DFT results

With hybrid DFT (HSE06), we obtain for C5H4O3N2S2 in P-1 a calculated E_g of 3.0 eV.
Calculations on a dilute Bi dopant in epsilon-Co3N with DFT (r2SCAN) yield a dilute heat of solution of Bi of 3.93 eV, a dissolution energy of bismuth at saturation of 3.93 eV and a ΔV per Bi atom of 14.6 Å3.
With the study of adsorption in BEEF-vdW (on RPBE's structures), we obtain for a CdI2-type TiTe2(0001) slab a Bayesian error estimate σ for the adsorption energy of oxygen (BEEF-vdW) of 0.47 eV, a σ(E_ads) of OOH from the BEEF-vdW ensemble of 0.28 eV and a standard deviation of E_ads(O) − E_ads(OOH) over the BEEF-vdW ensemble of 0.41 eV.
Calculations on Ir1 Sr2 in Fm-3m with DFT (r2SCAN) yield a ΔE_f of -0.1 eV atom⁻¹.
With DFT (r2SCAN), we obtain for the (102) surface of Ti2WGa in P4/mmm a surface energy of 2.4 J m-2.
With DFT (r2SCAN), we obtain for Ga2 Ge1 N4 Zn1 in Pmn21 a mass density of 6.07 g/cm3, an energy above the lowest-energy combination of other phases of -1 meV atom⁻¹ and an atomization energy per atom of 4.24 eV atom⁻¹.
Calculations on Sr3Bi2O in Cmcm with r2SCAN+rVV10 yield a degree of elongation of the equilibrium particle shape of 1.02, an ECS flatness of 1.181, an area fraction of the dominant facet family in the Wulff shape of 21 %, a weighted surface energy γ̄ (Wulff shape) of 0.67 J m-2, a ΔE_f (5 nm particle) of -1.503 eV atom⁻¹ and a sphericity of the equilibrium crystal shape of 0.95.
Calculations on O9 Sc4 Sr3 in R3 with DFT (r2SCAN) yield a degree of elongation of the equilibrium particle shape of 1.06 and a sphericity of the equilibrium crystal shape of 0.915.
With DFT (r2SCAN), we obtain for a Gd3 In1 Si1(120) slab in Cmmm a work function Φ of 3.6 eV.
With DFT (r2SCAN), we obtain for an As24 Cd11 Re1(010) slab in C222 a surface energy of 0.6 J m-2.
With DFT (r2SCAN), we obtain for Hf5 Hg3 in P4/mmm a mean atomic volume of 21 Å^3/atom.
With DFT (r2SCAN), we obtain for an Al2 Nb1(10-12) slab in P63/mmc a work function Φ of 4.3 eV.